Mg₂SeS (P4/nmm) (4 + 4 superlattice) was studied in PBEsol, where its calculated energy band gap equals 2.10 eV.
Ti₂N₂Se (P3̄m1) was studied in mTASK, where its calculated energy band gap equals 0.00 eV.